r²SCAN+U+rVV10 run on CsKCoI4 [P21/m] finished: modulus of the Co atomic spin moment with SO coupling = 2.57 μB
DFT (r2SCAN) run on CoNi5Pt2 [C2/m] finished: modulus of the Co atomic spin moment with SO coupling = 2.07 μB, modulus of the Ni atomic spin moment with SO coupling = 0.86 μB, modulus of the Pt atomic spin moment with SO coupling = 0.40 μB, net spin moment with SOC = 6.69 μB per formula unit
DFT (r2SCAN) run on Hf3Ti3CoTe2 [P-62m] finished: modulus of the Co atomic spin moment with SO coupling = 0.44 μB
DFT (r2SCAN) run on TiAuZn [P-6m2] finished: modulus of the Ti atomic spin moment with SO coupling = 0.82 μB